| Crystal | Case | Functional | Length of the breaking C-O bond in the transition state [Å] | Transition-state imaginary-mode wavenumber with immobile slab atoms, sign dropped [cm-1] | net QTAIM charge on the adsorbate in the transition state [e] | Zero-point vibrational energy correction to the forward reaction barrier [eV] |
|---|---|---|---|---|---|---|
| splitting of surface-bound CH₂OH into surface-bound CH₂ and OH on the Si-terminated (210) face of HfSi (b shortest, a longest) | - | rev-vdW-DF2 | 1.93 | 408 | -0.79 | -0.11 |
| the reaction HCOOH* → HCO* + OH* on Ru(0001) precovered with 1.3 (Cp) per nm² | 1.59 nm² cell | rev-vdW-DF2 | 1.97 | 276 | -0.80 | -0.05 |